Computed values

- amorphous In-Ga-Zn oxide (In:Ga:Zn = 1:3:6), O atom (bonded to 1 Ga and 3 Zn; 3.05 Å from the defect) at an O vacancy holding one H (charge +1; as H on metal; the missing O was bonded to 1 In and 2 Zn; nearest metals Zn at 1.9 Å, In at 2.1 Å, Zn at 2.4 Å, Zn at 3.0 Å and Zn at 3.0 Å): r²SCAN (remark: not checked against measurements; a learned potential made the glass; without the cell's charged background, about 0.2 eV higher per unit of positive charge; with the core hole its sign may differ) initial-state O 1s core-level binding energy shift relative to the O average in the defect-free film 0.88 eV, O 1s binding energy shift without final-state effects, relative to the same atom in the absence of the defect 0.39 eV
- amorphous InGaZnO_x (In/Ga/Zn molar ratio 1/1/2), O atom (bonded to 2 In, 1 Ga and 1 Zn; 2.69 Å from the defect) at interstitial H (charge +1; as a hydroxyl; nearest metals In at 2.5 Å, In at 2.6 Å, Zn at 2.7 Å, In at 2.8 Å and Zn at 2.8 Å): r²SCAN (remark: not checked against measurements; a learned potential made the glass; without the cell's charged background, about 0.2 eV higher per unit of positive charge; with the core hole its sign may differ) initial-state O 1s core-level binding energy shift relative to the O average in the defect-free film 0.37 eV, O 1s binding energy shift without final-state effects, relative to the same atom in the absence of the defect 0.24 eV
- amorphous InGaZnO4 (cooled at 3 K/ps), O atom (bonded to 3 In and 1 Zn; 3.46 Å from the defect) at an O vacancy (charge 0; the missing O was bonded to 1 In, 1 Ga and 2 Zn; nearest metals Ga at 1.6 Å, Zn at 1.9 Å, Zn at 2.5 Å, In at 2.5 Å and Ga at 3.5 Å): r²SCAN (remark: not checked against measurements; a learned potential made the glass; with the core hole its sign may differ) initial-state O 1s core-level binding energy shift relative to the O average in the defect-free film -0.06 eV, O 1s binding energy shift without final-state effects, relative to the same atom in the absence of the defect 0.12 eV
- In2O3 in the amorphous phase, O atom (bonded to 4 In; 3.80 Å from the defect) at interstitial H (charge -1; as H on metal; nearest metals In at 2.0 Å, In at 2.0 Å, In at 2.6 Å, In at 2.8 Å and In at 3.4 Å): r²SCAN (remark: not checked against measurements; a learned potential made the glass; usually not the lowest form at this charge; without the cell's charged background, about 0.2 eV higher per unit of positive charge; with the core hole its sign may differ) initial-state O 1s core-level binding energy shift relative to the O average in the defect-free film 0.19 eV, O 1s binding energy shift without final-state effects, relative to the same atom in the absence of the defect 0.14 eV
- amorphous InGaZnO_x (In/Ga/Zn molar ratio 1/4/1), O atom (bonded to 3 Ga; to 3 Ga and 1 Zn without the defect; 3.92 Å from the defect) at interstitial H (charge -1; as a hydroxyl; nearest metals Ga at 2.4 Å, Ga at 2.5 Å, In at 2.6 Å, Ga at 2.7 Å and In at 2.9 Å): r²SCAN (remark: not checked against measurements; a learned potential made the glass; metals trap two of the electrons, and in HSE06 such forms are almost never as stable as charge +1; includes a lasting rearrangement of the glass; without the cell's charged background, about 0.2 eV higher per unit of positive charge; with the core hole its sign may differ) initial-state O 1s core-level binding energy shift relative to the O average in the defect-free film 0.08 eV, O 1s binding energy shift without final-state effects, relative to the same atom in the absence of the defect -0.49 eV
- amorphous InGaZnO_x (In/Ga/Zn molar ratio 3/2/1), O atom (bonded to 1 In and 2 Ga; 3.28 Å from the defect) at interstitial H (charge +1; as a hydroxyl; nearest metals Zn at 2.4 Å, Ga at 2.5 Å, In at 2.6 Å, In at 2.9 Å and Ga at 3.0 Å): r²SCAN (remark: not checked against measurements; a learned potential made the glass; without the cell's charged background, about 0.2 eV higher per unit of positive charge; with the core hole its sign may differ) initial-state O 1s core-level binding energy shift relative to the O average in the defect-free film 0.40 eV, O 1s binding energy shift without final-state effects, relative to the same atom in the absence of the defect 0.25 eV
- amorphous InGaZnO_x (In/Ga/Zn molar ratio 4/2/3), O atom (bonded to 2 In, 1 Ga and 1 Zn; 3.15 Å from the defect) at interstitial H (charge -1; as a hydroxyl; nearest metals In at 2.3 Å, Zn at 2.5 Å, In at 2.6 Å, Zn at 2.8 Å and In at 2.9 Å): r²SCAN (remark: not checked against measurements; a learned potential made the glass; metals trap two of the electrons, and in HSE06 such forms are almost never as stable as charge +1; includes a lasting rearrangement of the glass; without the cell's charged background, about 0.2 eV higher per unit of positive charge; with the core hole its sign may differ) initial-state O 1s core-level binding energy shift relative to the O average in the defect-free film 0.57 eV, O 1s binding energy shift without final-state effects, relative to the same atom in the absence of the defect 0.32 eV
- amorphous InGaZnO_x (In/Ga/Zn molar ratio 5/1/6), O atom (bonded to 1 In and 3 Zn; 3.14 Å from the defect) at interstitial H (charge -1; as H on metal; nearest metals In at 1.8 Å, Zn at 2.2 Å, Zn at 2.5 Å, Zn at 3.2 Å and In at 3.3 Å): r²SCAN (remark: not checked against measurements; a learned potential made the glass; usually not the lowest form at this charge; without the cell's charged background, about 0.2 eV higher per unit of positive charge; with the core hole its sign may differ) initial-state O 1s core-level binding energy shift relative to the O average in the defect-free film -0.41 eV, O 1s binding energy shift without final-state effects, relative to the same atom in the absence of the defect -0.15 eV
- amorphous In-Ga-Zn oxide (In:Ga:Zn = 3:1:2), O atom (bonded to 1 In and 2 Zn; 3.43 Å from the defect) at an O vacancy (charge 0; the missing O was bonded to 1 In, 1 Ga and 2 Zn; nearest metals Ga at 1.7 Å, In at 1.9 Å, Zn at 2.4 Å, Zn at 2.9 Å and Zn at 2.9 Å): r²SCAN (remark: not checked against measurements; a learned potential made the glass; includes a lasting rearrangement of the glass; with the core hole its sign may differ) initial-state O 1s core-level binding energy shift relative to the O average in the defect-free film -0.88 eV, O 1s binding energy shift without final-state effects, relative to the same atom in the absence of the defect -0.43 eV
- amorphous InGaZnO_x (In/Ga/Zn molar ratio 3/1/1), O atom (bonded to 4 In; 2.83 Å from the defect) at an O vacancy holding one H (charge -1; as H on metal; the missing O was bonded to 3 In; nearest metals In at 1.8 Å, In at 2.0 Å, In at 2.5 Å, Zn at 2.6 Å and In at 3.6 Å): r²SCAN (remark: not checked against measurements; a learned potential made the glass; metals trap two of the electrons, and in HSE06 such forms are almost never as stable as charge +1; without the cell's charged background, about 0.2 eV higher per unit of positive charge; with the core hole its sign may differ) initial-state O 1s core-level binding energy shift relative to the O average in the defect-free film 0.20 eV, O 1s binding energy shift without final-state effects, relative to the same atom in the absence of the defect 0.02 eV
- amorphous In-Ga oxide (In:Ga = 1:1), O atom (bonded to 3 In and 1 Ga; 2.86 Å from the defect) at an O vacancy (charge 0; the missing O was bonded to 1 In and 2 Ga; nearest metals Ga at 1.4 Å, Ga at 1.6 Å, In at 2.6 Å, In at 3.8 Å and In at 3.9 Å): r²SCAN (remark: not checked against measurements; a learned potential made the glass; with the core hole its sign may differ) initial-state O 1s core-level binding energy shift relative to the O average in the defect-free film -0.11 eV, O 1s binding energy shift without final-state effects, relative to the same atom in the absence of the defect -0.09 eV
- amorphous Ga2O3, O atom (bonded to 4 Ga; 3.64 Å from the defect) at interstitial H (charge -1; as a hydroxyl; nearest metals Ga at 2.4 Å, Ga at 2.4 Å, Ga at 2.8 Å, Ga at 3.2 Å and Ga at 3.4 Å): r²SCAN (remark: not checked against measurements; a learned potential made the glass; metals trap two of the electrons, and in HSE06 such forms are almost never as stable as charge +1; includes a lasting rearrangement of the glass; without the cell's charged background, about 0.2 eV higher per unit of positive charge; with the core hole its sign may differ) initial-state O 1s core-level binding energy shift relative to the O average in the defect-free film -0.20 eV, O 1s binding energy shift without final-state effects, relative to the same atom in the absence of the defect -0.86 eV
- amorphous Ga-Zn oxide (Ga:Zn = 1:1), O atom (bonded to 1 Ga and 2 Zn; 3.37 Å from the defect) at an O vacancy (charge 0; the missing O was bonded to 2 Ga and 2 Zn; nearest metals Ga at 1.4 Å, Ga at 1.6 Å, Zn at 2.3 Å, Zn at 2.8 Å and Zn at 2.9 Å): r²SCAN (remark: not checked against measurements; a learned potential made the glass; with the core hole its sign may differ) initial-state O 1s core-level binding energy shift relative to the O average in the defect-free film -0.16 eV, O 1s binding energy shift without final-state effects, relative to the same atom in the absence of the defect 0.00 eV
- amorphous InGaZnO_x (In/Ga/Zn molar ratio 5/1/3), O atom (bonded to 1 In, 1 Ga and 2 Zn; to 1 In, 1 Ga and 1 Zn without the defect; 2.48 Å from the defect) at interstitial H (charge -1; as H on metal; nearest metals Zn at 1.7 Å, Ga at 1.7 Å, Zn at 2.8 Å, Zn at 2.9 Å and Ga at 3.1 Å): r²SCAN (remark: not checked against measurements; a learned potential made the glass; usually not the lowest form at this charge; includes a lasting rearrangement of the glass; without the cell's charged background, about 0.2 eV higher per unit of positive charge; with the core hole its sign may differ) initial-state O 1s core-level binding energy shift relative to the O average in the defect-free film 0.12 eV, O 1s binding energy shift without final-state effects, relative to the same atom in the absence of the defect 0.00 eV
- amorphous gallium zinc oxide with an atomic Ga:Zn ratio of 1:5, O atom (bonded to 4 Zn; 2.87 Å from the defect) (the higher in shift of 2 such) at an O vacancy holding two H (charge +2; as one H on metal and a hydroxyl; the missing O was bonded to 2 Ga and 1 Zn; nearest metals Ga at 1.4 Å, Zn at 1.9 Å, Ga at 2.3 Å, Zn at 3.6 Å and Zn at 3.6 Å): r²SCAN (remark: not checked against measurements; a learned potential made the glass; includes a lasting rearrangement of the glass; without the cell's charged background, about 0.2 eV higher per unit of positive charge; with the core hole its sign may differ) initial-state O 1s core-level binding energy shift relative to the O average in the defect-free film 0.10 eV, O 1s binding energy shift without final-state effects, relative to the same atom in the absence of the defect 0.00 eV
- amorphous In-Ga-Zn oxide (In:Ga:Zn = 1:3:2), O atom (bonded to 3 Ga; 3.08 Å from the defect) at an O vacancy (charge 0; the missing O was bonded to 1 In, 1 Ga and 1 Zn; nearest metals Zn at 1.7 Å, In at 2.0 Å, Ga at 2.6 Å, Zn at 3.2 Å and Ga at 3.6 Å): r²SCAN (remark: not checked against measurements; a learned potential made the glass; with the core hole its sign may differ) initial-state O 1s core-level binding energy shift relative to the O average in the defect-free film 0.74 eV, O 1s binding energy shift without final-state effects, relative to the same atom in the absence of the defect 0.24 eV
- amorphous indium zinc oxide with an atomic In:Zn ratio of 1:5, O atom (bonded to 1 In and 3 Zn; 3.20 Å from the defect) at interstitial H (charge -1; as H on metal; nearest metals Zn at 1.6 Å, Zn at 1.7 Å, Zn at 2.4 Å, Zn at 2.6 Å and Zn at 3.1 Å): r²SCAN (remark: not checked against measurements; a learned potential made the glass; usually not the lowest form at this charge; without the cell's charged background, about 0.2 eV higher per unit of positive charge; with the core hole its sign may differ) initial-state O 1s core-level binding energy shift relative to the O average in the defect-free film -0.01 eV, O 1s binding energy shift without final-state effects, relative to the same atom in the absence of the defect 0.07 eV
- amorphous In-Ga-Zn oxide (In:Ga:Zn = 2:1:3), O atom (bonded to 1 In, 1 Ga and 2 Zn; 3.47 Å from the defect) at interstitial H (charge +1; as a hydroxyl; nearest metals In at 2.3 Å, Zn at 2.5 Å, In at 2.6 Å, Zn at 3.0 Å and In at 3.1 Å): r²SCAN (remark: not checked against measurements; a learned potential made the glass; without the cell's charged background, about 0.2 eV higher per unit of positive charge; with the core hole its sign may differ) initial-state O 1s core-level binding energy shift relative to the O average in the defect-free film -0.12 eV, O 1s binding energy shift without final-state effects, relative to the same atom in the absence of the defect -0.06 eV
- amorphous InGaZnO_x (In/Ga/Zn molar ratio 4/1/1), O atom (bonded to 3 In and 1 Ga; 2.48 Å from the defect) at an O vacancy holding two H (charge +2; as one H on metal and a hydroxyl; the missing O was bonded to 4 In; nearest metals In at 2.1 Å, In at 2.2 Å, In at 2.3 Å, In at 2.7 Å and In at 3.6 Å): r²SCAN (remark: not checked against measurements; a learned potential made the glass; includes a lasting rearrangement of the glass; without the cell's charged background, about 0.2 eV higher per unit of positive charge; with the core hole its sign may differ) initial-state O 1s core-level binding energy shift relative to the O average in the defect-free film 0.51 eV, O 1s binding energy shift without final-state effects, relative to the same atom in the absence of the defect 0.34 eV
- amorphous InGaZnO_x (In/Ga/Zn molar ratio 10/1/1), O atom (bonded to 3 In; 2.95 Å from the defect) at an O vacancy (charge 0; the missing O was bonded to 3 In; nearest metals In at 1.4 Å, In at 2.1 Å, In at 2.2 Å, In at 3.2 Å and In at 3.6 Å): r²SCAN (remark: not checked against measurements; a learned potential made the glass; with the core hole its sign may differ) initial-state O 1s core-level binding energy shift relative to the O average in the defect-free film 0.24 eV, O 1s binding energy shift without final-state effects, relative to the same atom in the absence of the defect 0.23 eV
- amorphous InGaZnO_x (In/Ga/Zn molar ratio 2/1/1), O atom (neighbours Ga at 1.87 Å (which has 5 O), Ga at 1.89 Å (4 O), In at 2.12 Å (5 O)), defect-free, melt-quenched sample 2: r²SCAN (remark: not checked against measurements; a learned potential made the glass) initial-state O 1s core-level binding energy shift relative to the O average in the defect-free film 0.14 eV
- amorphous indium gallium oxide with an atomic In:Ga ratio of 2:1, O atom (bonded to 3 In; 2.89 Å from the defect) at interstitial H (charge -1; as H on metal; nearest metals In at 1.9 Å, In at 1.9 Å, In at 2.8 Å, In at 3.0 Å and In at 3.3 Å): r²SCAN (remark: not checked against measurements; a learned potential made the glass; usually not the lowest form at this charge; includes a lasting rearrangement of the glass; without the cell's charged background, about 0.2 eV higher per unit of positive charge; with the core hole its sign may differ) initial-state O 1s core-level binding energy shift relative to the O average in the defect-free film -0.41 eV, O 1s binding energy shift without final-state effects, relative to the same atom in the absence of the defect -0.02 eV
- amorphous In-Ga-Zn oxide (In:Ga:Zn = 2:1:2), O atom (bonded to 2 In and 1 Zn; 3.11 Å from the defect) at an O vacancy (charge 0; the missing O was bonded to 1 In, 1 Ga and 1 Zn; nearest metals Zn at 1.7 Å, In at 1.8 Å, Ga at 2.4 Å, Zn at 2.9 Å and In at 3.2 Å): r²SCAN (remark: not checked against measurements; a learned potential made the glass; with the core hole its sign may differ) initial-state O 1s core-level binding energy shift relative to the O average in the defect-free film -0.47 eV, O 1s binding energy shift without final-state effects, relative to the same atom in the absence of the defect -0.24 eV